First-principles data

Rh (Fm-3m), B migration by the interstitial mechanism / RPBE on rescaled r2SCAN geometries (remark: the same calculation in r2SCAN missed its lab check on diffusivities) / migration barrier for diffusion in three dimensions (without zero-point energy): 2.07 eV / migration barrier for diffusion in three dimensions (with zero-point energy from r2SCAN): 2.04 eV
orthorhombic TiSi$_{2}$ (titanium disilicide) (Fddd), interstitial sulfur diffusion, at rest S takes a site of Si and pushes that atom out / PBEsol on rescaled r2SCAN geometries (remark: not checked against measurements) / migration barrier for diffusion in three dimensions (without zero-point energy): 1.02 eV / migration barrier for diffusion in three dimensions (with zero-point energy from r2SCAN): 1.01 eV